Calculated properties

formula & space group & system & functional & remark & result \\
\hline
Fe3Si4 & C2/m & (010)-oriented surface, 3.6 Å film & MS1 & - & calculated band-gap energy 0.00 eV \\
MgRh2Zn2 & P4/mbm & (100)-oriented surface, 6.9 Å film & DFT-HSE06 & - & workfunction 4.20 eV \\
MgZnSe2 & P3m1 & chlorine substitutional on selenium (Cl_{Se}) (next to 1 Mg and 3 Zn), 1 in 18 & DFT-r2SCAN & doubtful & energy of substitution 1.31 eV \\
K2CoSnO4 & I-4 & neutral missing potassium atom (v_{K}) (site 2 of 2), 32-atom cell, from the pure elements & DFT-HSE06 & doubtful: it includes the strain energy of another functional's geometry & defect formation enthalpy ΔH_f 3.46 eV \\